Task: estimate the GGA-PBE result for Sc2AlN3 (space group Immm).
Answer: ΔE_f -1.6 eV/atom

Q: What does GGA-PBE give for In6P5As (space group Cm) (remark: doubtful: it includes the strain energy of another functional's geometry)?
A: The ΔE_f is -0.2 eV/atom.

Task: estimate the r2SCAN meta-GGA result for ZrTaCN (space group R3m) (remark: doubtful: it includes the strain energy of another functional's geometry).
Answer: ΔE_f -1.3 eV/atom

Task: estimate the PET-OMat-S (machine-learned potential) result for BaPd2As2 (space group C2/m).
Answer: ΔE_f -0.7 eV/atom

Task: estimate the PBEsol+D3(BJ) result for a two-dimensional (2D) nanosheet of BiSbSe2Te.
Answer: ΔE_f -0.1 eV/atom

Q: What does GGA-PBE give for WMoSe2S2 (space group P3m1) ((2,2) superlattice) (remark: doubtful: it includes the strain energy of another functional's geometry)?
A: The ΔE_f is -0.7 eV/atom.

Q: What does MACE-MPA-0 (machine-learned potential) give for HgZnSeS (space group R3m) ((2,2) superlattice)?
A: The ΔE_f is -0.4 eV/atom.

Task: estimate the GGA-PBEsol result for PdAuSn4Bi4 (space group P222_1) ((2,2) superlattice).
Answer: ΔE_f -0.1 eV/atom

Q: What does SevenNet-0+D3(BJ) (machine-learned potential) give for a sheet of Cd2PCl?
A: The ΔE_f is -0.3 eV/atom.

Q: What does PBE+D3 give for Mg2ZnCdO4 (space group P-4m2) (2 + 2 superlattice) (remark: doubtful: it includes the strain energy of another functional's geometry)?
A: The ΔE_f is -1.9 eV/atom.

Q: What does MACE-MPA-0 (machine-learned potential) give for Sr2Pd4As2SbP (space group P4mm) (1 + 1 superlattice)?
A: The ΔE_f is -0.8 eV/atom.

Q: What does WC give for Ba2AsPBr2 (space group P1) (3 + 3 superlattice) (remark: doubtful: it includes the strain energy of another functional's geometry)?
A: The ΔE_f is -1.1 eV/atom.